Calculated properties

We ran r2SCAN on r2SCAN+rVV10 geometries on an unsupported 8-cation-layer (011) slab cleaved from ferroelectric o-Hf$_{0.5}$Zr$_{0.5}$O$_{2}$ (Pca21) (polar axis c, Hf and Zr in alternate planes, with 1 × (F⁻ added on the positive face and H⁺ added on the negative face) per 37 Å² cell) (remark: not checked against measurements; rough, as the bare film leaves this phase) and found that its HF uptake energy of the bare film, normalised to the number of charge pairs placed on its faces (negative if favourable) is -1.667 eV. When an unsupported 2-cation-layer (001) slab cleaved from ferroelectric o-HfO$_{2}$ (Pca21) (polar axis c, 1×2 cell, with 1 × (O²⁻ added on the positive face and O²⁻ taken off on the negative face) per 52 Å² cell, faces named by its polarization as cut) is calculated with LDA on r2SCAN+rVV10 geometries (remark: not checked against measurements; the film left that phase as it relaxed, and what it became depends on the search; rough, as the bare film leaves this phase), the reaction energy ΔE$_{r}$ for placing charges on the bare slab's two surfaces (per pair, exothermic if negative) is -0.490 eV.